Computed values

Crystal; Space group; Functional; Result
Y2FeRh2Ir2B4; Fmmm; r2SCAN; "principal EFG component Vzz at the Ir site -11.7 ×10²¹ V/m²; Ir quadrupolar asymmetry parameter ηQ 0.30; unsigned quadrupole coupling constant (QCC) of Ir 231 MHz; highest-frequency Ir NQR line 117 MHz"
La2PtGa8; P4/mmm; r2SCAN; "principal EFG component Vzz at the Pt site -2.80 ×10²¹ V/m²; Pt quadrupolar asymmetry parameter ηQ 0.00"
La6NiIn2; #189; r2SCAN; "principal EFG component Vzz at the Ni site 8.01 ×10²¹ V/m²; Ni quadrupolar asymmetry parameter ηQ 0.02; unsigned quadrupole coupling constant (QCC) of Ni 31.4 MHz; highest-frequency Ni NQR line 15.7 MHz; principal EFG component Vzz at the In site 14.6 ×10²¹ V/m²; In quadrupolar asymmetry parameter ηQ 0.05"
Ca6Al2O; #12; r2SCAN; "principal EFG component Vzz at the Al site 2.05 ×10²¹ V/m²; unsigned quadrupole coupling constant (QCC) of Al 7.26 MHz; highest-frequency Al NQR line 2.18 MHz; principal EFG component Vzz at the O site -1.00 ×10²¹ V/m²"
Hf4Ni3Pt; Pmm2; r2SCAN; "principal EFG component Vzz at the Pt site 35.5 ×10²¹ V/m²; Pt quadrupolar asymmetry parameter ηQ 0.28"
LiYPt2Ga2; #164; r2SCAN; "principal EFG component Vzz at the Pt site 23.9 ×10²¹ V/m²; Pt quadrupolar asymmetry parameter ηQ 0.00"
K2TlIrBr6; #148; r2SCAN+rVV10; "principal EFG component Vzz at the Ir site -1.42 ×10²¹ V/m²; Ir quadrupolar asymmetry parameter ηQ 0.00; unsigned quadrupole coupling constant (QCC) of Ir 28.1 MHz; highest-frequency Ir NQR line 14.0 MHz"
AuSb2Te; #166; r2SCAN+rVV10; "principal EFG component Vzz at the Au site 6.34 ×10²¹ V/m²; Au quadrupolar asymmetry parameter ηQ 0.00; unsigned quadrupole coupling constant (QCC) of Au 83.9 MHz; highest-frequency Au NQR line 41.9 MHz"
CaLa2Y; #166; r2SCAN; "principal EFG component Vzz at the Ca site -0.92 ×10²¹ V/m²; Ca quadrupolar asymmetry parameter ηQ 0.38; unsigned quadrupole coupling constant (QCC) of Ca 0.906 MHz; highest-frequency Ca NQR line 0.191 MHz; principal EFG component Vzz at the La site -2.20 ×10²¹ V/m²; La quadrupolar asymmetry parameter ηQ 0.01"
Y3PtAgAuIn3; #174; r2SCAN; "principal EFG component Vzz at the Pt site 34.0 ×10²¹ V/m²; Pt quadrupolar asymmetry parameter ηQ 0.00"
calcium nickel nitride; #131; r2SCAN; "principal EFG component Vzz at the Ca site -2.61 ×10²¹ V/m²; Ca quadrupolar asymmetry parameter ηQ 0.02; unsigned quadrupole coupling constant (QCC) of Ca 2.58 MHz; highest-frequency Ca NQR line 0.552 MHz; principal EFG component Vzz at the Ni site -2.59 ×10²¹ V/m²; Ni quadrupolar asymmetry parameter ηQ 0.14"
Au4Zn3Ga; #139; r2SCAN; "principal EFG component Vzz at the Au site 2.84 ×10²¹ V/m²; Au quadrupolar asymmetry parameter ηQ 0.54; unsigned quadrupole coupling constant (QCC) of Au 37.5 MHz; highest-frequency Au NQR line 19.7 MHz"